DFT results

- Sc₄Te₇Se (Cm): PBEsol density 6.337 g/cm³, mean distance to the nearest neighbour 2.872 Å, lattice constant a 6.958 Å, lattice constant b 13.52 Å, lattice constant c 6.969 Å, β of the conventional cell 113.0 °
- HfTeHBr (R3m): r2SCAN+D3(BJ) density 7.732 g/cm³, mean distance to the nearest neighbour 2.468 Å, lattice constant a 3.648 Å, lattice constant c 21.64 Å, mean distance from the Hf site to its 3 nearest neighbours 2.106 Å